{"formula": "BiTeCl", "sg": "P6_3mc, #186", "case": "Sb at the Te position (SbTe), (0001) biaxial strain ε∥ = +4.5% (ordered-cell indexing), 25% Sb", "xc": "PBE+D3(BJ)", "remark": "doubtful", "net spin moment of the cell [μB]": 0.225, "largest spin moment on one atom [μB]": 0.066}
{"formula": "AlLaO3", "sg": "I4/mcm, #140", "case": "neutral missing Al atom (VAl), 40-atom supercell", "xc": "LAK", "net spin moment of the cell [μB]": 3, "largest spin moment on one atom [μB]": 0.231}
{"formula": "LiC", "sg": "Immm, #71", "case": "Ga at the C position (GaC), substituted fraction x = 1/16", "xc": "revPBE", "net spin moment of the cell [μB]": 1, "largest spin moment on one atom [μB]": 0.426}
{"formula": "MgZnO2", "sg": "R3m", "case": "Ag substituting for Zn (site 2 of 2), 1 in 8", "xc": "DFT (LDA)", "remark": "doubtful: the moment doesn't fit the electron count, so bands are partly filled on this k-mesh", "net spin moment of the cell [μB]": 0.728, "largest spin moment on one atom [μB]": 0.231}
{"formula": "CuAu-ordered Ga2AsSb", "sg": "P-4m2, #115", "case": "neutral Ga antisite on the Sb site (GaSb), 32-atom supercell at +2.4% (001) epitaxial strain", "xc": "DFT-PBEsol", "remark": "doubtful: the moment doesn't fit the electron count, so bands are partly filled on this k-mesh", "net spin moment of the cell [μB]": 0.752, "largest spin moment on one atom [μB]": 0.046}
{"formula": "HfSrO3", "sg": "Imma, #74", "case": "Bi at the Sr position (BiSr), substituted fraction x = 1/6", "xc": "DFT-PBE", "remark": "doubtful", "net spin moment of the cell [μB]": 0.499, "largest spin moment on one atom [μB]": 0.192}
{"formula": "anatase HfO2", "sg": "I4_1/amd, #141", "case": "neutral missing Hf atom (VHf), 30-atom supercell", "xc": "DFT-PBEsol", "net spin moment of the cell [μB]": 4, "largest spin moment on one atom [μB]": 0.604}
{"formula": "Al2GaInP4", "sg": "P3m1, #156", "case": "neutral missing Ga atom (VGa), 32-atom supercell", "xc": "DFT-PBEsol", "remark": "doubtful: the moment doesn't fit the electron count, so bands are partly filled on this k-mesh", "net spin moment of the cell [μB]": 1.103, "largest spin moment on one atom [μB]": 0.208}
{"formula": "α-LiH2N", "sg": "I-4, #82", "case": "C at the N position (CN), x_C = 12.5%", "xc": "DFT (LDA)", "net spin moment of the cell [μB]": 1, "largest spin moment on one atom [μB]": 0.388}
{"formula": "MoWSe4", "sg": "P-6m2, #187", "case": "vanadium at the W position, substituted fraction x = 1/4", "xc": "DFT-PBE", "remark": "doubtful: the moment doesn't fit the electron count, so bands are partly filled on this k-mesh", "net spin moment of the cell [μB]": 0.641, "largest spin moment on one atom [μB]": 0.436}
{"formula": "Ga4Te2SeS", "sg": "P3m1, #156", "case": "Cl at the S position (ClS), substituted fraction x = 1/4", "xc": "DFT (LDA)", "remark": "doubtful: the moment doesn't fit the electron count, so bands are partly filled on this k-mesh", "net spin moment of the cell [μB]": 0.552, "largest spin moment on one atom [μB]": 0.081}
{"formula": "ZnCdMg2O4", "sg": "P3m1, #156", "case": "neutral missing Cd atom (VCd), 32-atom supercell", "xc": "DFT-PBEsol", "net spin moment of the cell [μB]": 2, "largest spin moment on one atom [μB]": 0.400}
{"formula": "Al2PAs", "sg": "R3m, #160", "case": "neutral Al antisite on the P site (AlP) (site 2 of 2), 32-atom supercell", "xc": "hybrid DFT (HSE06)", "remark": "doubtful", "net spin moment of the cell [μB]": 2}
{"formula": "Sn3SiGe5C9", "sg": "P31m, #157", "case": "Bi at the Sn position (BiSn), substituted fraction x = 1/6", "xc": "DFT (LDA)", "remark": "doubtful", "net spin moment of the cell [μB]": 0.128, "largest spin moment on one atom [μB]": 0.053}
{"formula": "spinel Ni2GeO4", "case": "neutral missing O atom (VO), 28-atom supercell", "xc": "r2SCAN+rVV10", "net spin moment of the cell [μB]": 16, "largest spin moment on one atom [μB]": 1.656}
{"formula": "Al2Sc4GaN7", "sg": "I4mm, #107", "case": "C at the N position (CN) (site 7 of 7), x_C = 14.3%", "xc": "r2SCAN+rVV10", "remark": "doubtful", "net spin moment of the cell [μB]": 0.376, "largest spin moment on one atom [μB]": 0.126}
{"formula": "RbBe2BO3F2", "sg": "R32", "case": "neutral B vacancy, 36-atom cell", "xc": "LAK", "net spin moment of the cell [μB]": 3, "largest spin moment on one atom [μB]": 0.773}
{"formula": "SnSb2Te4", "case": "In at the Sn position (InSn) in a sheet, substituted fraction x = 1/4", "xc": "r2SCAN+rVV10", "remark": "doubtful", "net spin moment of the cell [μB]": 0.967}
{"formula": "AlP", "sg": "Pa-3, #205", "case": "neutral missing P atom (VP), 32-atom supercell", "xc": "DFT-PBEsol", "net spin moment of the cell [μB]": 0.998, "largest spin moment on one atom [μB]": 0.043}
{"formula": "SnSe2O6", "sg": "P2_1/c, #14", "case": "N at the O position (NO) (site 2 of 3), x_N = 4.17%", "xc": "DFT-PBEsol", "net spin moment of the cell [μB]": 1.001, "largest spin moment on one atom [μB]": 0.561}
{"formula": "AgAuF4", "sg": "I4/mcm", "case": "neutral Ag vacancy, 24-atom cell", "xc": "DFT (r2SCAN)", "remark": "doubtful: the moment doesn't fit the electron count, so bands are partly filled on this k-mesh", "net spin moment of the cell [μB]": 0.731, "largest spin moment on one atom [μB]": 0.250}
{"formula": "TiCrN2", "sg": "R-3m, #166", "case": "Ta at the Ti position (TaTi), substituted fraction x = 1/7", "xc": "HSEsol", "remark": "doubtful", "net spin moment of the cell [μB]": 13.19, "largest spin moment on one atom [μB]": 2.653}
{"formula": "Cs3P2Cl9", "sg": "P-3m1, #164", "case": "neutral missing P atom (VP), 28-atom supercell", "xc": "r2SCAN+rVV10", "remark": "doubtful", "net spin moment of the cell [μB]": 1}
{"formula": "wurtzite InN", "case": "neutral missing In atom (VIn), 36-atom supercell", "xc": "DFT-PBE", "net spin moment of the cell [μB]": 3.074, "largest spin moment on one atom [μB]": 0.455}
{"formula": "low cristobalite (SiO2)", "case": "neutral missing Si atom (VSi), 24-atom supercell", "xc": "DFT-PBEsol", "net spin moment of the cell [μB]": 4, "largest spin moment on one atom [μB]": 0.730}
{"formula": "KB3H3", "sg": "Fm-3m, #225", "case": "Sr at the K position (SrK), substituted fraction x = 1/8", "xc": "DFT-PBEsol", "remark": "doubtful: the moment doesn't fit the electron count, so bands are partly filled on this k-mesh", "net spin moment of the cell [μB]": 0.851, "largest spin moment on one atom [μB]": 0.108}
{"formula": "CuAu-ordered Ga2PAs", "case": "neutral Ga antisite on the As site (GaAs), 32-atom supercell", "xc": "DFT-PBEsol", "remark": "doubtful: the moment doesn't fit the electron count, so bands are partly filled on this k-mesh", "net spin moment of the cell [μB]": 0.885, "largest spin moment on one atom [μB]": 0.132}
{"formula": "V2Bi2O7Cl", "sg": "P1, #1", "case": "dopants on mutually distant sites", "xc": "DFT (r2SCAN)", "net spin moment of the cell [μB]": 2, "largest spin moment on one atom [μB]": 0.699}
{"formula": "ilmenite-type LiAsO3", "sg": "R-3, #148", "case": "Sn at the As position (SnAs), substituted fraction x = 1/8", "xc": "RPBE+D3", "net spin moment of the cell [μB]": 1, "largest spin moment on one atom [μB]": 0.057}
{"formula": "Ga2In2P3As", "sg": "R3m, #160", "case": "neutral In antisite on the As site (InAs), 32-atom supercell", "xc": "DFT (r2SCAN)", "remark": "doubtful", "net spin moment of the cell [μB]": 0.223, "largest spin moment on one atom [μB]": 0.040}
{"formula": "MgCd3Zn2S6", "sg": "P3m1", "case": "Li substituting for Cd (site 2 of 3), 1 in 9", "xc": "DFT-PBE", "remark": "doubtful", "net spin moment of the cell [μB]": 0.232, "largest spin moment on one atom [μB]": 0.029}
{"formula": "AlGaIn2O6", "sg": "P-6m2, #187", "case": "Mg at the In position (MgIn), x_Mg = 25%", "xc": "DFT-PBE", "remark": "doubtful: a missing or small moment may come from starting with too little spin, or none", "net spin moment of the cell [μB]": 0.000, "largest spin moment on one atom [μB]": 0.000}